Compound, Symmetry, System, Method, Remark, Result
orthorhombic Si3C, Pmn2_1, -, PBEsol, -, density of electronic states g(E) within roughly 0.2 eV on either side of the Fermi level 0.145 states/eV per atom
niobium disulphide, -, 2D sheet, r2SCAN, -, density of electronic states g(E) within roughly 0.2 eV on either side of the Fermi level 0.889 states/eV per atom
hexagonal Ge3As4, P6_3/m, -, r2SCAN, -, volume 27.0 Å3/atom
tetragonal ThSbSe, P4/nmm, -, SevenNet-0 (machine-learned potential), without LO-TO splitting, top zone-centre optical mode 135 cm^-1